We ran PET-OMat-S (machine-learned potential) on Ag5In [Pmm2] and found that its incompressibility is 76 GPa.